Calculated properties

Formula	System	Functional	Remark	Result
amorphous InGaZnO4 (cooled at 3 K/ps)	In atom (bonded to 5 O; to 6 O without the defect; 2.53 Å from the defect) at an O vacancy (charge 0; the missing O was bonded to 1 In, 1 Ga and 2 Zn; nearest metals Ga at 1.6 Å, Zn at 1.9 Å, Zn at 2.5 Å, In at 2.5 Å and Ga at 3.5 Å)	r²SCAN	not checked against measurements; a learned potential made the glass; with the core hole its sign may differ	initial-state In 1s binding-energy shift (relative to its element's mean in the defect-free film) 0.77 eV; initial-state In 1s binding-energy shift (relative to the same atom without the defect) 0.23 eV
single V atom on suspended 1H-MoS2 monolayer with a 21.8° 5-7 tilt grain boundary having S-S bonds	-	r2SCAN+rVV10	not checked against measurements; a trap on the path costs more to leave; leaving the opening costs more	barrier to pass through the sheet from where it lands 0.08 eV
α-PbO2-type (TiO2)_8 cell with 1 × Ba_Ti and 1 × V_O	stress-free, lowest-energy arrangement identified	r2SCAN+rVV10	this method missed its lab check; the rutile cell is partly reconstructed; the α-PbO2-type cell is probably only metastable; the α-PbO2-type cell is partly reconstructed; these methods wrongly put other TiO2 phases below rutile; the α-PbO2-type cell's phonons weren't tested	energy relative to the rutile phase -87.0 meV per formula unit
Si(100)-(2×1), with one H on each dimer atom	B atom (in B2H5; bonded to 4 H and B) of the adsorbed product of the step Si-H* + B2H6 → Si-B2H5* + H2, coverage 0.85 per nm²	HSE06 ΔSCF on r2SCAN+rVV10 geometries	not checked against measurements; the product may have lower forms; less sure, as electrons probably drifted into a level that the hole pulls down	core-level B 1s binding-energy shift (relative to B bonded to 4 H and B in gaseous B2H6) -1.95 eV
gas-phase ion-pair formation e⁻ + CuCp(NMe3) → Cu(NMe3)⁺ + Cp⁻ + e⁻	-	B2GP-PLYP-D3(BJ)//ωB97X-D3(BJ)	not checked against measurements	thermochemical threshold energy at 0 K 7.06 eV
substitutional Hf on an Zn site with added H near the amorphous Al2O3/amorphous InGaZn4O7 interface	2.3 Å deep in a-InGaZn4O7, measured from interface 1	HSE	one site in one model	net spin moment (charge state +1) 0.00 μB
the antiphase boundary on (1 1 0) with displacement vector 1/2[1 -1 0] in L12 Al3Sc	-	r2SCAN + Landauer transport	this method missed its lab check on pure metals' clean boundaries	specific resistance 1.45 fΩ m²; mean electron reflection probability 45.4 %; Landauer conductance per area 0.3125 ×10¹⁵ S/m²
a-InGaZnO (In:Ga:Zn = 3:1:2)	O atom (neighbours Zn at 1.89 Å (which has 4 O), In at 2.05 Å (4 O), In at 2.08 Å (5 O); 3.48 Å from the defect) at interstitial H (charge -1; as H on metal; nearest metals Zn at 1.7 Å, In at 2.0 Å, Ga at 2.9 Å, Zn at 2.9 Å and Zn at 3.2 Å)	HSE06 ΔSCF on r2SCAN geometries	not checked against measurements; a learned potential made the glass; usually not the lowest form at this charge; without the cell's charged background, about 0.2 eV higher per unit of positive charge	core-level O 1s binding-energy shift (relative to its element's mean in the defect-free film) -0.14 eV